formula, space group, system, theory, strain-induced change in total energy [meV per atom], shear stress σ_s [GPa]
wurtzite indium(III) antimonide, P63mc, [11-20]–[0001] shear strain: +1.12%, r²SCAN, 0.222, 0.186